Computed values

compound, symmetry, case, functional, remark, result
Au4AgIn, Cmmm, -, r2SCAN, -, a 4.955 angstrom; lattice parameter b 8.903 angstrom; cell parameter along the c axis 4.958 angstrom; mass density 15.34 g cm⁻³; ⟨d_NN⟩ 2.884 angstrom; average distance between Ag and its 10 nearest neighbours 2.902 angstrom
Bi2TaNbO8, P-1, 2 + 2 superlattice, r2SCAN, -, E_form -2.4 eV atom⁻¹
Ti2Co4CuRh, No. 123, 1/1 SL, LDA, doubtful, E_form -0.4 eV atom⁻¹
Hf2Zr2C3S, No. 65, 1/1 SL, SevenNet-0 (machine-learned potential), -, atomic volume 14 A^3/atom
Ga2BiSb, No. 115, 2/2 SL, r2SCAN, -, theoretical electronic band gap 0.0 eV
AuIn, No. 194, -, MS0, -, atomic volume 22 A^3/atom
MoNi3Pd4, P-4m2, -, r2SCAN, -, E_form 0.1 eV atom⁻¹
Mo4Rh2CoNi, No. 25, 1/1 SL, r2SCAN, -, average distance between Co and its 12 nearest neighbours 2.676 angstrom